DFT results

r2SCAN meta-GGA gives normal spinel Mg$_2$TiO$_4$ (spin-restricted) a cell volume per atom of 10.5 A^3/atom.
r2SCAN meta-GGA predicts that Nb5W4 [I4/mmm] has a shear modulus of 63 GPa and a Young's modulus E of 174 GPa.
BEEF-vdW, on RPBE's structures predicts that Zr$_2$AlN MAX phase(10-10) has an E$_{ads}$(O) from BEEF-vdW of -2.94 eV.
HSE06 hybrid DFT gives Pb6SiO8 [F-43m] an electron complexity factor (HSE06) of 3.8, a m$_e$* (HSE06, lightest direction) of 0.54 m_e, an effective mass m* of electrons along the axis of largest mass from the HSE06 hybrid functional of 0.54 m_e, a min[E$_{CB2}$(k) − E$_{CB1}$(k)] for k near the CBM (HSE06) of 0.77 eV, an assured electron complexity factor (HSE06) of 3.8 and an assured m*$_{DOS}$,e (HSE06) of 1.31 m_e.
r2SCAN meta-GGA predicts that D019 Mn$_3$Ga(10-10) [#194] has a surface energy of 1.32 J/m².
r2SCAN meta-GGA predicts that Sc$_3$MgPt$_2$ [#26] has a density ρ of 7.59 g/cm3, an energy relative to the most stable decomposition products of 17 meV per atom, an energy of cohesion of 5.18 eV atom⁻¹ and an electronic DOS g(E$_F$) of 0.93 per eV per atom.
r2SCAN meta-GGA gives 9R-BaRuO3 [R-3m] a shear modulus of 45 GPa and a Young's modulus E of 120 GPa.
r2SCAN+rVV10, with faces that a learned potential relaxed and DFT didn't gives Sc$_5$Si$_6$ [#65] a formation energy of a 5 nm nanoparticle from MLIP-relaxed slabs (no DFT relaxation) of -0.586 eV atom⁻¹.